Computed values

- CuGeAsS (R3m): HSE volume per atom 20.3 Å³ per atom
- GeSi7 (P-43m): r²SCAN calculated direct gap Eg^dir 0.59 eV
- MoAs14O24 (P1): HSE calculated band gap Eg 4.49 eV
- Nb3C2 (Fddd): r²SCAN+rVV10 calculated band gap Eg 0.00 eV